Q: What does B1WC give for BaVAsO6 (space group P-31m) (remark: doubtful: it includes the strain energy of another functional's geometry)?
A: The energy per atom referenced to the P312 atomic arrangement is -21.34 meV per atom.

Task: estimate the optB88-vdW result for SrIrRhO6 (space group P-31m, trigonal) (remark: doubtful: it includes the strain energy of another functional's geometry).
Answer: energy per atom referenced to the P312 atomic arrangement 18.12 meV per atom